DFT results

Formula	Space group	System	Method	Formation energy E_f [eV]
Pb4S3Se	No. 2	neutral Pb vacancy (V_Pb) (next to 4 S and 2 Se), 32-atom supercell, elemental reference states	MACE-MPA-0 (machine-learned potential)	1.50